HSE gives Li2GdScNb20O32 in P1 a computed energy band gap of 1.04 eV.
HSE predicts that KSrHfTaN4 in P2/m has a computed minimum direct energy gap of 1.74 eV.
the study of a defect (r2SCAN, against HSE06's band edges) gives a H interstitial (H_i) in Y3ScO6 in Ia-3 a formation energy of the defect with the Fermi level at mid-gap, under growth conditions that favour it of 0.66 eV.
r²SCAN predicts that the (332) face of dilanthanum tricarbide (La2C3) in I-43d has a surface energy σ of 0.98 J/m2.